Computed values

Formula	Case	Theory	Energy of the quartet relative to the sextet [kJ/mol]
gaseous Fe(mmp)3	mmp: 1-methoxy-2-methyl-2-propoxo	r2SCAN-D4//PBE0-D3(BJ)	41.0
gaseous Fe(dmap)3	dmap: 1-dimethylamino-2-propoxo	ωB97M-V//PBE0-D3(BJ)	50.6